Simulation summary

Al3GaIn2N6 (P31m), germanium substituting for indium, 1 in 6 by PBE+D3 (remark: doubtful: it includes the strain energy of another functional's geometry) -> substitution energy 0.36 eV
AlGaAs2 (P1), sulfur substituting for arsenic (site 4 of 4), 1 in 16 by PET-MAD-S 1.6 (machine-learned potential) -> substitution energy -0.45 eV